| formula | space group | system | theory | remark | result |
|---|---|---|---|---|---|
| RhCp(CO)2 adsorbed on Rh(100) | - | - | rev-vdW-DF2 | this method missed its lab check; an adsorbate's ring lies on the surface, and has nearly left its metal | E_ads (negative if bound) -4.12 eV; energy of formation from Rh(s), CH4(g), H2O(g) and H2(g) 6.04 eV |
| GeTe | No. 160 | polar rhombohedral structure, in biaxial tension in (0001), equal strains in the plane, free along its normal | r2SCAN | not checked against measurements; approximate; only a few wavevectors were tested | Cauchy stress at the first lattice instability (elastic type) 2.47 GPa; in-plane equibiaxial strain ΔL/L_0 at which the lattice first becomes unstable 2.9 % |
| h-BN-like ZnS with 33.3% Mg substitution on the cation sublattice, layers constrained to be planar | - | zero pressure, one Zn32Mg16S48 SQS | LDA | not checked against measurements | relative energy with respect to the wurtzite phase 247.6 meV per formula unit |
| Gd_Hf at the head-to-tail 90° (011) DW in o-Hf0.5Zr0.5O2 (Pca21) | - | a twin that exchanges b and c, by the operation (a,c,b), cations ordered in planes that alternate along a, charge -1, defect at (0, 0, 0) of the non-polar parent's cell, one defect per 75 Å² of wall, wall moving with oxygen staying in its cation tetrahedron | r2SCAN on r2SCAN+rVV10 geometries | not checked against measurements | pristine-wall migration barrier for the same area of wall 0.054 eV |